Simulation summary

Q: What does DFT-r2SCAN give for CuMo3 (Cmmm, orthorhombic)?
A: The ρ(300 K) is 10.8 μΩ·cm.

Task: estimate the SCAN result for IrMo2Si3 (P4/mmm, tetragonal).
Answer: density of electronic states g(E) within roughly 0.2 eV on either side of the Fermi level 0.582 states/eV per atom

Task: estimate the CAM-B3LYP result for Lu3K3Se4S2 (C2/m, monoclinic).
Answer: bulk modulus 42 GPa

Task: estimate the MACE-MPA-0+D3(BJ) (machine-learned potential) result for Ag2InGaO4 (P-3m1).
Answer: polycrystalline shear modulus in the Voigt-Reuss-Hill approximation 38.83 GPa, VRH Young's modulus 105.1 GPa, elastic constant C11 167.1 GPa, elastic constant C12 69.58 GPa, elastic constant C13 75.96 GPa and elastic constant C33 361.9 GPa

Task: estimate the DFT-PBEsol result for Ta2Ge3 (I4/mmm) (remark: without LO-TO splitting).
Answer: maximum zone-center phonon frequency (no LO-TO splitting) 198 cm^-1

Task: estimate the DFT-r2SCAN result for BeCdSe2 (Pmc21).
Answer: electron effective mass 0.17 mₑ

Q: What does r²SCAN+rVV10 give for PtMoTi4 (P4/mmm, tetragonal)?
A: The density of electronic states g(E) within roughly 0.4 eV on either side of the Fermi level is 1.173 states/eV per atom.

Q: What does SevenNet-l3i5 (machine-learned potential) give for Bi2CrAlO6 (R3)?
A: The lowest optical-branch frequency at the BZ center (negative for an imaginary mode) is 81.02 cm^-1.